PBEsol ΔSCF on r2SCAN+rVV10 geometries run on hydroxylated monoclinic HfO2(-111), with 2.3 terminal OH and 2.3 bridging OH per nm², surface Hf atom (bonded to 6 O, and to Cl of the adsorbate; 1.8 Å below the adsorbate-free surface's top heavy atom) beside the adsorbed product of the step O-HfCl3* + H2O → O-HfCl2(OH)* + HCl (earlier: HfCl4 binds at O-H and loses Cl as HCl), coverage 0.76 per nm² (remark: its lab check passed, but had no case like this; its calibration, in a metal, may not carry over; the product may have lower forms; less sure for a transition metal in a compound) finished: binding energy Eb of the hafnium 4f7/2 level with respect to the vacuum level of the surface without adsorbates (calibrated to one measured line) = 21.15 eV